DFT results

anti-CdI2-type dititanium oxide (space group P-3m1), Nb on the Ti site (Nb_Ti), 1 of 18 replaced; LDA (remark: doubtful: it includes the strain energy of another functional's geometry); substitution energy: 1.14 eV
Ag2CdSe3SiTe (space group Cm), Hg on the Cd site (Hg_Cd), 1 of 4 replaced; r²SCAN+SOC (remark: doubtful: it includes the strain energy of another functional's geometry); substitution energy: 0.84 eV
Ag2CuTaTe4 (space group P-42m), Zn on the Cu site (Zn_Cu), 1 of 4 replaced; r2SCAN; substitution energy: 0.73 eV
L12 TaCo3 (space group Pm-3m), Ga substituting for Co, 1 in 24; SOGGA11; substitution energy: -0.09 eV
Y4Sb3Bi (space group Pm-3m), Te substituting for Bi, 1 in 4; rMS-RPBEl (remark: doubtful: it includes the strain energy of another functional's geometry); substitution energy: -1.24 eV
Ga6Al2N5P3 (space group Pm), Ge substituting for P (site 1 of 3), 1 in 6; HSE06 (remark: doubtful: the cell isn't fully relaxed); substitution energy: 1.94 eV
Mn3ZnC2 (space group P63/mmc), Cr substituting for Mn (3-fold site), 1 in 24; r²SCAN+rVV10 (remark: doubtful: it includes the strain energy of another functional's geometry); substitution energy: 0.10 eV
L12 GeNi3 (space group Pm-3m), Co on the Ge site (Co_Ge), 1 of 8 replaced; PBEsol; substitution energy: 2.00 eV